Simulation summary

We ran HSE12 on CaGeBr6 (Fm-3m, #225) and found that its theoretical lowest direct bandgap is 1.332 eV. We ran ωB97X on Ga3Al4P6As (R3m, #160) (biaxially strained by +3.6% in the (0001) plane) (remark: doubtful: the result may have an error that comes from the set-up or the analysis) and found that its theoretical lowest direct bandgap is 9.713 eV. We ran PBEsol on LiCo2SbSe4 (I-42m, #121) (biaxially strained by -1.5% in the (001) plane) and found that its V/N is 21.5 Å3/atom. We ran PBEsol on CoPt2PdSi4 (Pm, #6) and found that its density of states within about 0.2 eV of the Fermi energy is 0.266 states/eV per atom. We ran EAM (force field) on Pt5Pd3 (R-3m, #166) and found that its bulk modulus B is 278 GPa. When ScMnAsO (P4/nmm, #129) (udud magnetic order) is calculated with HSE06, the magnetic moment is 0.00 μ_B/atom. When CdZn3O4 (P-4m2) (-2.25% biaxial strain in the (001) plane) is calculated with WC, the strain energy per atom is 3.553 meV/atom and the direction-averaged in-plane stress σip (positive for tension) is -2.034 GPa. When Hf3Co (Cmcm) is calculated with BEEF-vdW, the density of states within about 0.2 eV of the Fermi energy is 1.281 states/eV per atom.